Computed values

crystal & symmetry & case & method & remark & result \\
\hline
I-precovered (5.9 atoms/nm²), Si-terminated C54-TiSi$_{2}$(111) with adsorbed TiF$_{4}$ & - & 1.36 nm² cell & r2SCAN+rVV10//rev-vdW-DF2 & the same calculation in rev-vdW-DF2 missed its lab check on clean surfaces; the layer has a lower arrangement that the search missed & adsorption energy (negative if bound) -0.30 eV; change in adsorption energy from the clean surface (positive if weaker) -0.02 eV \\
an O vacancy with added S near the interface of amorphous Al2O3 on amorphous InGaZnO4 & - & 0.2 Å into the amorphous InGaZnO4 from interface 1 & HISS & one site in one model; a lower structure may be missing; the passivant doesn't stay bonded at the defect; includes a wider rearrangement of the stack; an unsure charge correction; its depth differs with its charge; not checked against measurements & binding energy (positive if bound) relative to a free S atom (Fermi level at the VBM of amorphous InGaZnO4) 12.58 eV; binding energy (positive if bound) relative to a free S atom (Fermi level at mid-gap of amorphous InGaZnO4) 5.48 eV \\
single Zr adatom on θ-TaN(0001), with a full layer of NH in the places of the next N & - & - & RPBE & the same calculation in r2SCAN+rVV10 missed its lab check on barriers; it has partly or wholly broken a bond of the surface; an idealized termination & hopping diffusion barrier in the easiest direction 1.448 eV \\
TaC & Fm$\bar{3}$m & in tension along [110], other stresses relaxed & r²SCAN & - & true tensile stress (at 1% tensile strain) 5.24 GPa; true tensile stress (at 2.5% tensile strain) 12.7 GPa; true tensile stress (at 5% tensile strain) 23.2 GPa; true tensile stress (at 7.5% tensile strain) 32.3 GPa \\
orthorhombic (Pca2_1) Hf$_{0.5}$Zr$_{0.5}$O$_{2}$(001) ferroelectric capacitor with Ti-terminated TiN(111) electrodes at zero bias & - & 8 cation planes thick, ordered alloy, rock-salt TiN strained to fit the film, abrupt single-domain model, polarization counted from cubic fluorite, with 1/2 O removed and 1/2 F added for each outermost cation at its top interface, polarized away from the top interface & PBEsol on r2SCAN+rVV10 geometries & not checked against measurements; the film became distorted at an interface; the reference film became distorted at an interface & shift of the top interface's electron barrier from the stoichiometric interface's 0.00 eV \\
Al$_{0.67}$Sc$_{0.33}$N:Zn,O (rock salt, Zn cation fraction 4.17%, O anion fraction 4.17%) & - & stress-free, one quasi-random Al30Sc16Zn2N46O2 cell & HSE06 on r2SCAN+rVV10 geometries & the same calculation in r2SCAN+rVV10 missed its lab check & energy relative to the wurtzite phase 131.4 meV per formula unit \\
solid Fe(C5H4SiMe3)2 (C5H4SiMe3 has SMILES C[Si](C)(C)c1cc[cH-]c1) & - & molecular crystal, space group P21/c, 2 formula units per primitive cell & rev-vdW-DF2 & - & lowest optical phonon wavenumber at Γ 29 cm-1 \\
clean AlN (10$\bar{1}$0) facet & - & reaction N2H4(g) → NH2* + NH2* (dissociative adsorption; NH2 goes to the Al atom and NH2 to the N atom) at two bonded surface atoms (bare Al and bare N), 1.23 nm² cell & HSE06-D3(BJ)//r2SCAN+rVV10 & not checked against measurements; one fragment hasn't reached its own site; other bonds change too & reaction energy (from the separated reactants to the product) -2.59 eV \\
α-cristobalite SiO2(101) with 4.9 single silanols per nm² & - & etch step (*NH)SiF3 + HF(g) → *NH2 + SiF4(g) (HF breaking the last Si-N back bond), 1.63 nm² cell & HSE06-D3(BJ)//r2SCAN+rVV10 & not checked against measurements; the reference surface relaxed to a lower form & adsorption energy before reaction (negative if bound) -0.56 eV; reaction energy (from the separated reactants to the separated products) -0.30 eV; reaction energy (from the separated reactants to the separated products, at the best site found) -0.44 eV; reaction energy (from the separated reactants to the adsorbed products, before desorption) -0.63 eV; desorption energy of the gaseous product 0.33 eV \\
(CH3)3CNH2 adsorbed on Mo(110) precovered with 2.9 (CH3)3CN per nm² & - & 1.75 nm² cell & optB88-vdW//rev-vdW-DF2 & the same calculation in rev-vdW-DF2 missed its lab check on clean surfaces & adsorption energy (negative if bound) -0.58 eV \\
amorphous oxide with a metal composition of In:Ga:Zn = 3:1:2 & - & O atom (bonded to 3 In and 1 Zn; 3.58 Å from the defect) at an O vacancy (charge 0; the missing O was bonded to 3 In and 1 Ga; nearest metals In at 1.5 Å, Ga at 1.8 Å, In at 2.3 Å, In at 2.4 Å and Zn at 3.0 Å) & r²SCAN & such values missed their lab check; a learned potential made the glass; it may ionize in a larger cell & quadrupole coupling C_Q of ¹⁷O -3.54 MHz; field-gradient asymmetry η 0.17 \\
amorphous In-Ga-Zn oxide (In:Ga:Zn = 1:3:6) & - & O atom (bonded to 1 In, 1 Ga and 1 Zn; 3.98 Å from the defect) at an O vacancy with one H 2.9 Å away (charge -1; as H on metal; the missing O was bonded to 1 Ga and 2 Zn; the metals nearest to the vacant site are Ga at 1.5 Å, Zn at 1.7 Å, Zn at 1.8 Å, Zn at 2.7 Å and Ga at 3.3 Å) & LAK on r2SCAN geometries & such values missed their lab check; a learned potential made the glass; metals trap two of the electrons, and in HSE06 such forms are almost never as stable as charge +1 & quadrupole coupling C_Q of ¹⁷O 5.08 MHz \\